Computed values

compound & symmetry & system & theory & remark & result \\
\hline
amorphous SiO2 with 4.1 Si-CH3 per nm² & - & C atom (in C5H10O2; bonded to 3 H and C; one of 3 alike) of reacted tBuCOOH (turned into C6H13O2 (with CH3 from the slab, on Si)), coverage 0.69 per nm² & PBEsol ΔSCF on r²SCAN+rVV10 geometries & not checked against measurements; one small patch, and a learned potential made the glass; other products may be lower & core-level C 1s binding-energy shift (relative to C bonded to 3 H and C in gaseous tBuCOOH) -1.26 eV \\
amorphous InGaZnO4 (a-InGaZnO4) & - & O atom (bonded to 1 In and 2 Ga; 3.02 Å from the defect) (the lower in coupling of 2 such) at interstitial H (charge +1; as a hydroxyl; nearest metals Ga at 2.5 Å, Ga at 2.6 Å, In at 2.6 Å, Ga at 2.9 Å and Zn at 3.1 Å) & HSE06 on r²SCAN geometries & such values missed their lab check; a learned potential made the glass; the sign means little, as η is near 1 & ¹⁷O quadrupolar coupling constant C_Q 4.59 MHz \\
Ge & - & Au_i center, charge +1, defect conc. 1E20 cm-3, w/o free-carrier scattering & r²SCAN + T-matrix and Boltzmann transport & this method missed its lab check on dopants that give free carriers; rough, as an atom is too loosely held to be harmonic & κ_ph at 300 K for a 20 nm phonon-boundary scattering length 6.00 W/(m·K); κ_ph at 300 K for a 100 nm phonon-boundary scattering length 10.0 W/(m·K); κ_ph at 300 K for a 1000 nm phonon-boundary scattering length 14.1 W/(m·K) \\
aqueous In-P scission with HBr as the etching species (In(OH)2(H2O)-PH2 cluster for InP) & - & pathway with the new ligand coordinating to the metal first, 3 additional explicit waters, preformed etchant complex at 1 mol/L & ωB97M-V/SMD//B3LYP-D4 & this method missed its lab check; a lower path may exist; the metal has fewer neighbors than in many solids, so may react far more easily than its film; the metal may hold too few waters; ωB97M-V's barriers on metals are below measured ones & gas-phase electronic component of the free-energy barrier at 25 °C 199.7 kJ mol⁻¹; solvation contribution to the Gibbs free energy of activation (implicit solvent, 25 °C) -67.4 kJ mol⁻¹; zero-point component ΔE_ZPE of the Gibbs activation energy at 25 °C -10.6 kJ mol⁻¹; thermal enthalpy contribution to the Gibbs free energy of activation at 25 °C 1.4 kJ mol⁻¹; activation entropy term −TΔS‡ at 25 °C -2.5 kJ mol⁻¹ \\
Sc-doped wurtzite GaN with Sc on 33.3% of cation sites & - & (0001) film, +3% biaxial strain, one Ga32Sc16N48 SQS & DFT (r2SCAN) & not checked against measurements & longitudinal bulk acoustic wave velocity along the c axis, open circuit 6.75 km/s \\
initially clean InP(110) after adsorption of 20.4 F atoms per nm² & - & 1.47 nm² slab cell & r²SCAN+rVV10 & a rebuilt layer, which a real surface needn't reach; from a provisional projection & ICOHP before modification, averaged over the intact back bonds between In and lifted surface P bound to 3 added F -5.07 eV; bond-averaged ICOHP after modification between a lifted surface P bound to 3 added F and the In neighbours to which it is still back-bonded -3.58 eV \\
gas-phase reaction PH2I → PH2 + I & - & - & a collision-limit estimate on PBE0-D3(BJ) & not checked against measurements & upper limit of log10 k∞ (k∞ in s⁻¹) at 200 °C -7.4; upper limit of log10 k∞ (k∞ in s⁻¹) at 300 °C -3.3; upper limit of log10 k∞ (k∞ in s⁻¹) at 400 °C -0.5 \\
diamond cubic Si & Fd-3m & C on Si's site next to interstitial F, charge +1, C1 but nearly Cs symmetry, atom: the defect's F, with 2 Si as neighbours & DFT (r2SCAN) & - & Si-F-Si angle 162 degrees \\
gas-phase reaction Ir(C5Me5)(C2H4)2 + NH3 → Ir(NH2)(C2H4)2 + C5Me5H & - & - & CCSD(T)//ωB97M-V & not checked against measurements; the saddle lies below the separated products; the barrier from the reactants' complex may be much higher & one-step activation enthalpy at 298 K relative to the separated reactants 200.1 kJ mol⁻¹ \\
Hf-O bond breaking by HF2⁻(aq) in HfO2 modeled as a Hf(OH)3-OHf(OH)3 cluster & - & 3 additional explicit water molecules, 1 M etchant, pathway in which the metal first binds the incoming group & PBE0-D3(BJ)/SMD//B3LYP-D4 & this method missed its lab check; includes the metal's uptake of water; the metal may hold too few waters; forms with a further bridge, which can be much lower, were left out & free-energy change from the separated reactants to the third intermediate at 25 °C (scissile bond intact, incoming non-water group coordinated to the metal) -137.2 kJ mol⁻¹; Gibbs free energy of the fourth transition state (Hf-O bond cleavage) relative to the separated reactants at 25 °C -93.9 kJ mol⁻¹; product-complex free energy at 25 °C, referenced to the free reactants -100.9 kJ mol⁻¹ \\
β-Ga2O3 & C2/m & Zn on Ga's site, charge 0, spin 1/2, on the Ga site with 4 O at a mean 1.84 Å, about Cs symmetry, nucleus: Ga with 6 O at 1.88 to 2.10 Å, 4.35 Å from the atom with the most spin, mean of 2 alike & r²SCAN on HSE06 geometries & the sign means little, as η is near 1 & ⁶⁹Ga quadrupole coupling constant 15.6 MHz \\
gas-phase reaction ZnCl(NH2) → Zn(NH2) + Cl & - & - & PBE0-D3(BJ) & - & bond dissociation enthalpy (BDE) at 298 K 441.7 kJ mol⁻¹; reaction entropy change at 298 K, 1 bar 129 J/(mol K) \\
ligand-exchange equilibrium [NbO(OH)4(H2O)]⁻ + HF ⇌ [NbOF(OH)3(H2O)]⁻ + H2O in water & - & - & r²SCAN-D4/SMD//B3LYP-D4 with no outer waters & not checked against measurements, and ωB97M-V/SMD's mean absolute error on binding constants is 8.1 log units & log10 equilibrium constant (25 °C) 12.0 \\
reaction CuCl(PF3)(g) → Cu(PF3)(g) + Cl(g) & - & - & ωB97M-V//ωB97X-D3(BJ) & not checked against measurements & BDE(0 K) 4.99 eV \\
Si(nPr)Cl3 adsorbed on W(110), with half a layer of O in threefold hollows (2×1) & - & coverage 0.88 per nm², reacted: split into SiC3H7Cl2 (on O) and Cl (on W), 1 Si-Cl bond opened & vdW-DF2 & not checked against measurements; the product may have another structure in this method; other products may be lower & adsorption energy of the reacted state relative to the gas-phase molecule (negative if exothermic) -1.30 eV \\
gas-phase reaction LaCl2(SMe) → LaCl2 + SMe & - & - & ωB97M-V//PBE0-D3(BJ) & not checked against measurements & bond dissociation enthalpy (BDE) at 298 K 371.6 kJ mol⁻¹; free energy change ΔG for the reaction at 298 K, 1 bar 327 kJ mol⁻¹; free energy change ΔG for the reaction at 500 K, 1 bar 294 kJ mol⁻¹; free energy change ΔG for the reaction at 700 K, 1 bar 261 kJ mol⁻¹ \\
H-covered silicon (001) surface with 2×1 periodicity, apart from the reaction site, containing one subsurface Sn atom just under the reaction site & - & reaction SiHCl3(g) → SiHCl2* + Cl* (dissociative adsorption) at the two atoms of one dimer (bare Si and bare Si), in-plane supercell area 2.36 nm² & transition-state theory on rev-vdW-DF2//r²SCAN+rVV10 & r2SCAN+rVV10 missed its lab check on barriers & log10 of the rate in s⁻¹ per unoccupied site for gas-phase reactant at 1 Torr crossing the barrier at 400 °C 1.9; log10 of the rate in s⁻¹ per unoccupied site for gas-phase reactant at 1 Torr crossing the barrier at 600 °C 1.8; log10 of the rate in s⁻¹ per unoccupied site for gas-phase reactant at 1 Torr crossing the barrier at 800 °C 1.8; log10 of the rate in s⁻¹ per unoccupied site for gas-phase reactant at 1 Torr crossing the barrier at 1000 °C 1.8; base-10 logarithm of the rate constant (s⁻¹) at 400 °C, with the adsorbed state as the initial state 10.2; base-10 logarithm of the rate constant (s⁻¹) at 600 °C, with the adsorbed state as the initial state 10.6 \\
Au adatom on free-standing 1H-WS2 monolayer with a W monovacancy & - & - & r²SCAN+rVV10 & this method missed its lab check; may not be converged & saddle-point energy for passing through, measured from the free-atom limit -3.55 eV; formation energy of the pass-through transition state, referenced to bulk Au 0.27 eV; saddle-point energy for permeation through the sheet, relative to an adatom on the pristine sheet -2.58 eV \\
gas-phase dissociation MoCpCl → MoCp + Cl & - & - & B2GP-PLYP-D3(BJ)//ωB97X-D3(BJ) & not checked against measurements & BDE(0 K) 5.49 eV \\
gas-phase dissociative ionization e⁻ + InMe(nBu) → In(nBu) + CH3⁺ + 2 e⁻ & - & - & B2GP-PLYP-D3(BJ)//ωB97X-D3(BJ) & not checked against measurements & thermodynamic energy threshold E_thr at 0 K 10.81 eV \\
monoclinic HfO2 & P21/c & Ir on Hf's site, net spin 1 μB at charge -2 and 0 μB at charge -3 & DD-r²SCAN + one-dimensional multiphonon theory with HSE06 coupling & one charge is never the lowest (negative U); such values missed their lab check badly, and real capture can be far faster & direct multiphonon electron capture cross-section at 300 K, charge state -2 2.5e-20 cm² \\
a-InGaZnO (In:Ga:Zn = 4:2:3) & - & metal with a share of the trapped electrons at an O vacancy (charge 0) & HSE06 on r²SCAN geometries & such values missed their lab check; a learned potential made the glass; some sites may ionize in a larger cell & mean abs(C_Q) of ⁷¹Ga for 9 sites with Ga as that atom 16.7 MHz; lower end of the range of unsigned ⁷¹Ga quadrupole couplings C_Q at 9 such gallium sites 10.3 MHz; absolute ⁷¹Ga C_Q (highest of 9 sites where that metal is Ga) 26.3 MHz; ⁷¹Ga NMR C_Q magnitude spread (1σ, 9 sites where that atom is Ga) 5.4 MHz \\
a free-standing (-111) film of 6 cation layers cut from monoclinic (P21/c) ZrO2 & - & bare, doped with 1 Ge for Zr per 44 Å² cell, dopants in the second cation layer & one-shot HSE06 on r²SCAN+rVV10 orbitals and geometries & the same calculation in r2SCAN+rVV10 missed its lab check & segregation energy from the film's middle (negative if favorable) -0.029 eV per Ge \\
dissociation of adsorbed CH3C(C)N into adsorbed CH3CC and N on Co(0001) & - & - & RPBE//rev-vdW-DF2 & - & intrinsic activation energy of the surface step, from the adsorbed reactant 0.94 eV \\